cubic ordered CaSi0.5Ge0.5O3 in Fm-3m, #225 | HISS | calculated band gap E_g: 5.46 eV
monoclinic Cs4HClBr2 in P2/m, #10, S incorporated on the Cl sublattice (S_Cl), sublattice concentration 1/4 | HSEsol | calculated largest spacing between adjacent energy levels near the Fermi level: 3.389 eV | calculated HOMO-LUMO gap: 0.763 eV | total spin moment m_s of the cell: 1 μB | largest local magnetic moment (spin contribution): 0.883 μB
tetragonal AgHg2AlTe4 in I-42m, #121 | HSE06 | ΔH_f: -0.39 eV/atom
orthorhombic NbFeGe(010) slab in Pnma, #62, 3.8 Å thick film | r2SCAN+rVV10 | density of electronic states g(E) within roughly 0.2 eV on either side of the Fermi level: 0.752 states/eV per atom
triclinic ordered H2Al0.5In0.5Cl5 in P1, #1 | rev-vdW-DF2 | mean In–neighbor distance (4 nearest neighbors): 2.423 Å
orthorhombic SrAl2Se2Te2 in Cccm, #66, neutral Sr vacancy (V_Sr), 28-atom host supercell, chemical potentials taken from the elemental phases | r2SCAN | defect formation enthalpy ΔH_f: 6.67 eV
rhombohedral GeSi6C(11-20) slab in R3m, #160, 5.5 Å thick film | r2SCAN | mean NN distance: 2.163 Å | extent of the slab's atomic coordinates along the surface normal: 4.514 Å | shortest interatomic distance d_min: 1.564 Å
trigonal Hf2Ni4ZnGa in P-3m1, #164 | PET-OMat-S (machine-learned potential) | lowest zone-center optical phonon frequency (negative if imaginary): 92.59 cm⁻¹
orthorhombic ordered Sn0.25Ge0.625Si0.125 in Pmm2, #25, neutral Ge vacancy (V_Ge) (site 3 of 5), 32-atom supercell | optPBE-vdW | calculated HOMO-LUMO gap: 0.000 eV
orthorhombic K2PtIBr3 in Amm2, #38 | PBEsol | mean I NN distance: 2.573 Å
orthorhombic VNiGe(110) slab in Pnma, #62, 9.3 Å thick film | GAM | density of electronic states g(E) within roughly 0.2 eV on either side of the Fermi level: 1.020 states/eV per atom
monoclinic ScSbSe2Te in Cm, #8, free-standing 2D crystal, 2-layer | r2SCAN+D3(BJ) | energy of cleavage: 0.34 J/m2
NaCl-type ScP, Te incorporated on the P sublattice (Te_P), sublattice concentration 1/27 | PBEsol | substitution energy E_sub: 0.51 eV
monoclinic NaSeAsS in Cc, #9 | rMGGAC | calculated largest spacing between adjacent energy levels near the Fermi level: 1.629 eV | calculated HOMO-LUMO gap: 1.629 eV
monoclinic AlNbO4(001) slab, 6.2 Å thick film | PBEsol | conduction band minimum below the vacuum level: 3.14 eV
NaLiBa2Nb4O12 in I4/mmm | r2SCAN (remark: doubtful: two programs disagree under PBEsol) | mean NN distance: 2.161 Å